At the DFT (r2SCAN) level, Y₃Pd₇Ge₂ in I4/mmm, tetragonal shows an intensity reflection coefficient at 450 nm of 48 %, an intensity reflection coefficient at 550 nm of 57 %, an intensity reflection coefficient at 633 nm of 53 % and an intensity reflection coefficient at 650 nm of 52 %.

At the DFT (r2SCAN) level, YCuAgSi₂ in I4̄m2, tetragonal shows an intensity reflection coefficient at 450 nm of 46 %, an intensity reflection coefficient at 550 nm of 45 %, an intensity reflection coefficient at 633 nm of 51 % and an intensity reflection coefficient at 650 nm of 52 %.

At the DFT (r2SCAN) level, Ti₄VMn₅ in P4/mmm, tetragonal shows an intensity reflection coefficient at 450 nm of 49 %, an intensity reflection coefficient at 550 nm of 46 %, an intensity reflection coefficient at 633 nm of 48 % and an intensity reflection coefficient at 650 nm of 49 %.

At the DFT (r2SCAN) level, ordered ZrSn₀.₅Ge₀.₅Te in P4̄m2, tetragonal shows an intensity reflection coefficient at 450 nm of 48 %, an intensity reflection coefficient at 550 nm of 49 %, an intensity reflection coefficient at 633 nm of 48 % and an intensity reflection coefficient at 650 nm of 48 %.